DFT results

| formula | space group | system | method | remark | computed E$_g$ [eV] |
|---|---|---|---|---|---|
| orthorhombic Ga$_5$SbAs$_2$Se$_3$ | Pmm2, No. 25 | - | mTASK | - | 1.21 |
| orthorhombic Ag$_2$In intermetallic | Pnma, No. 62 | (010)-oriented surface, t$_{film}$ = 8.4 Å | r²SCAN | - | 0.00 |
| rock-salt CrN | Fm-3m | (001) surface, 6.1 Å film | HSE03 | not the ground state | 0.00 |
| Ta5WMo4 | P4/mmm | (110) surface, 9.0 Å film | HISS | - | 0.00 |
| monoclinic Y$_2$Sc$_2$AlN$_5$ (yttrium scandium aluminum nitride) | C2/m, No. 12 | (100)-oriented surface, t$_{film}$ = 18.8 Å | HSE12s | - | 0.25 |
| monoclinic Ti$_2$VC$_2$ (titanium vanadium carbide) | C2/m, No. 12 | - | HSE | - | 0.00 |
| orthorhombic Ta$_5$Mo intermetallic | Cmmm, No. 65 | (010)-oriented surface, t$_{film}$ = 20.8 Å | HSE | - | 0.00 |
| RuAgCu2 | P3m1 | - | HSE | - | 0.00 |
| ScMnGe | P-62m | (10-10) surface, 5.6 Å film | PBEsol+DMFT | - | 0.00 |
| La3Co3Bi | P63/m | (0001) surface, 10.6 Å film | HISS | - | 0.00 |
| In3Ga2P2Sb3 | R3m | (11-20) surface, 6.5 Å film | HSE | - | 0.84 |
| rhombohedral SnGe$_3$Se$_3$Te | R3m, No. 160 | - | BEEF-vdW | - | 0.36 |